Calculated properties

Q: What does DFT (r2SCAN) give for Sc3Rh3GeAs2 (P-62m, hexagonal)?
A: The second-order elastic constant C11 is 243 GPa, the second-order elastic constant C12 is 95.0 GPa, the second-order elastic constant C13 is 131 GPa, the second-order elastic constant C33 is 220 GPa and the second-order elastic constant C44 is 71.7 GPa.

Task: estimate the DFT (r2SCAN) result for Ca4NF5 (Immm).
Answer: second-order elastic constant C11 155 GPa, second-order elastic constant C12 36.2 GPa, second-order elastic constant C13 47.0 GPa, second-order elastic constant C22 127 GPa, second-order elastic constant C23 33.3 GPa and second-order elastic constant C33 142 GPa

Q: What does r2SCAN+rVV10 give for Ag2HgSnSe4 (Pmn21, orthorhombic)?
A: The second-order elastic constant C44 is 10.0 GPa, the second-order elastic constant C55 is 9.1 GPa and the second-order elastic constant C66 is 7.9 GPa.

Q: What does r2SCAN+rVV10 give for Mn4CrTe8 (C2/m, monoclinic)?
A: The second-order elastic constant C46 is -5.4 GPa.

Q: What does DFT (r2SCAN) give for La4AlSn3 (Pmm2, orthorhombic)?
A: The second-order elastic constant C44 is 27.1 GPa, the second-order elastic constant C55 is 19.4 GPa and the second-order elastic constant C66 is 61.1 GPa.

Q: What does DFT (r2SCAN) give for ReFeP (Pnma, orthorhombic)?
A: The second-order elastic constant C11 is 496 GPa, the second-order elastic constant C12 is 191 GPa, the second-order elastic constant C13 is 250 GPa, the second-order elastic constant C22 is 520 GPa, the second-order elastic constant C23 is 165 GPa and the second-order elastic constant C33 is 597 GPa.

Q: What does DFT (r2SCAN) give for CrMn2Pt9 (P4/mmm, tetragonal)?
A: The second-order elastic constant C11 is 321 GPa, the second-order elastic constant C12 is 191 GPa, the second-order elastic constant C13 is 186 GPa, the second-order elastic constant C33 is 323 GPa, the second-order elastic constant C44 is 113 GPa and the second-order elastic constant C66 is 112 GPa.

Task: estimate the r2SCAN+U result for Cu5Mn2O10 (P-1, triclinic).
Answer: second-order elastic constant C11 135 GPa, second-order elastic constant C12 58.7 GPa, second-order elastic constant C13 55.3 GPa, second-order elastic constant C22 100 GPa, second-order elastic constant C23 44.5 GPa and second-order elastic constant C33 125 GPa

Q: What does r2SCAN+rVV10 give for MoTe4Br (P-1)?
A: The second-order elastic constant C24 is 1.7 GPa, the second-order elastic constant C25 is -0.5 GPa, the second-order elastic constant C26 is 0.8 GPa, the second-order elastic constant C34 is 5.7 GPa, the second-order elastic constant C35 is 2.9 GPa and the second-order elastic constant C36 is -0.6 GPa.

Q: What does DFT (r2SCAN) give for NiCu (Cm, monoclinic)?
A: The second-order elastic constant C11 is 284 GPa, the second-order elastic constant C12 is 118 GPa, the second-order elastic constant C13 is 147 GPa, the second-order elastic constant C22 is 299 GPa, the second-order elastic constant C23 is 153 GPa and the second-order elastic constant C33 is 271 GPa.

Task: estimate the r2SCAN+rVV10 result for Ba3TeSe2 (Immm, orthorhombic).
Answer: second-order elastic constant C11 65.3 GPa, second-order elastic constant C12 11.6 GPa, second-order elastic constant C13 35.8 GPa, second-order elastic constant C22 87.5 GPa, second-order elastic constant C23 11.4 GPa and second-order elastic constant C33 65.3 GPa

Q: What does DFT (r2SCAN) give for La2AgGa4Al3 (P-4m2, tetragonal)?
A: The second-order elastic constant C11 is 119 GPa, the second-order elastic constant C12 is 51.2 GPa, the second-order elastic constant C13 is 54.3 GPa, the second-order elastic constant C33 is 145 GPa, the second-order elastic constant C44 is 48.3 GPa and the second-order elastic constant C66 is 41.1 GPa.

Q: What does DFT (r2SCAN) give for Sc2IrAl8 (P4/mmm, tetragonal)?
A: The second-order elastic constant C11 is 213 GPa, the second-order elastic constant C12 is 40.8 GPa, the second-order elastic constant C13 is 60.2 GPa, the second-order elastic constant C33 is 196 GPa, the second-order elastic constant C44 is 80.7 GPa and the second-order elastic constant C66 is 58.2 GPa.

Q: What does DFT (r2SCAN) give for Ca4CoNi2C5 (C2/m, monoclinic)?
A: The second-order elastic constant C46 is -2.9 GPa.

Task: estimate the DFT (r2SCAN) result for Ti2O(PO4)2 (P-1, triclinic).
Answer: second-order elastic constant C11 111 GPa, second-order elastic constant C12 25.0 GPa, second-order elastic constant C13 28.6 GPa, second-order elastic constant C22 34.0 GPa, second-order elastic constant C23 25.8 GPa and second-order elastic constant C33 89.5 GPa

Task: estimate the DFT (r2SCAN) result for K2Cu(CO3)2 (Fdd2, orthorhombic).
Answer: second-order elastic constant C44 9.7 GPa, second-order elastic constant C55 7.4 GPa and second-order elastic constant C66 27.9 GPa

Task: estimate the DFT (r2SCAN) result for TiSbTe (Immm, orthorhombic).
Answer: second-order elastic constant C44 45.4 GPa, second-order elastic constant C55 81.4 GPa and second-order elastic constant C66 43.1 GPa

Q: What does r2SCAN+rVV10 give for AuPS2 (Cm, monoclinic)?
A: The second-order elastic constant C44 is 41.8 GPa, the second-order elastic constant C55 is 21.9 GPa, the second-order elastic constant C66 is 13.8 GPa, the second-order elastic constant C15 is -6.2 GPa, the second-order elastic constant C25 is -18.0 GPa and the second-order elastic constant C35 is -14.2 GPa.

Task: estimate the DFT (r2SCAN) result for TiMoZn4 (F-43m, cubic).
Answer: second-order elastic constant C11 278 GPa, second-order elastic constant C12 89.6 GPa and second-order elastic constant C44 86.9 GPa

Q: What does r2SCAN+rVV10 give for K2CeBr2Cl4 (C2/m, monoclinic)?
A: The second-order elastic constant C11 is 21.7 GPa, the second-order elastic constant C12 is 10.5 GPa, the second-order elastic constant C13 is 11.8 GPa, the second-order elastic constant C22 is 23.8 GPa, the second-order elastic constant C23 is 7.5 GPa and the second-order elastic constant C33 is 18.1 GPa.

Q: What does DFT (r2SCAN) give for Sr3O2(PO4) (Cmc21, orthorhombic)?
A: The second-order elastic constant C11 is 113 GPa, the second-order elastic constant C12 is 33.1 GPa, the second-order elastic constant C13 is 52.1 GPa, the second-order elastic constant C22 is 74.9 GPa, the second-order elastic constant C23 is 49.5 GPa and the second-order elastic constant C33 is 106 GPa.

Task: estimate the DFT (r2SCAN) result for orthorhombic Cu2CdGeSe4.
Answer: second-order elastic constant C44 20.2 GPa, second-order elastic constant C55 21.5 GPa and second-order elastic constant C66 23.5 GPa

Task: estimate the DFT (r2SCAN) result for Na2Cu2(P2O7)F2 (C2/c, monoclinic).
Answer: second-order elastic constant C44 49.0 GPa, second-order elastic constant C55 27.3 GPa, second-order elastic constant C66 33.8 GPa, second-order elastic constant C15 20.1 GPa, second-order elastic constant C25 -7.3 GPa and second-order elastic constant C35 6.3 GPa

Q: What does r2SCAN+rVV10 give for C9H14ClNO4S2 (P-1)?
A: The second-order elastic constant C11 is 28.5 GPa, the second-order elastic constant C12 is 7.7 GPa, the second-order elastic constant C13 is 10.2 GPa, the second-order elastic constant C22 is 26.7 GPa, the second-order elastic constant C23 is 9.1 GPa and the second-order elastic constant C33 is 18.1 GPa.